* La$_2$Rh$_3$Ir (R-3m), (0001) surface, terminated by half a layer of Ir over La: r²SCAN work function Φ 2.98 eV
* Rb$_2$AgNbS$_4$ (Fddd), Ba atom occupying a Rb lattice site, Δμ at the growth limit of lowest defect ΔH$_f$: r²SCAN+rVV10 with HSE06 band edges (remark: further charges may be stable) formation energy (charge +1, Fermi level at VBM) -0.70 eV, formation energy (charge 0, Fermi level at VBM) 1.59 eV
* cubic zinc sulfide, Ag atom occupying a Zn lattice site adjacent to a H interstitial defect: r²SCAN metastable (2-/-) level relative to the valence band maximum 2.09 eV
* Cu2HgSnS4 (I-42m), N on S's site, in the growth that favours it most: r²SCAN with HSE06 band edges ΔH$_f$ (E$_F$ = E$_{VBM}$ + E$_g$/2) 3.27 eV
* LiScF$_4$ (lithium scandium tetrafluoride) (I4$_1$/a), (101) surface, terminated by F over F, Li and F, from the bulk band edges: HSE E$_{vac}$ − E$_{CBM}$ 2.17 eV
* Y$_5$Rh$_2$In$_4$ (Pbam), neutral In monovacancy, 4h position, fractional coordinates 0.21, 0.57, 0.5, under indium-rich conditions: r²SCAN formation energy before geometry optimization 2.31 eV, total moment difference (final − initial) 0.0 Bohr magnetons
* RhSeF (P3m1): r²SCAN+rVV10 monolayer strain on release from the crystal 0.0 %, bulk layer spacing d 4.83 angstrom, shortest interlayer contact 3.08 angstrom
* B2AsP (P-4m2), O on As's site: r²SCAN with HSE06 band edges emission linewidth at 300 K for hole capture by the -1 charge state 0.31 eV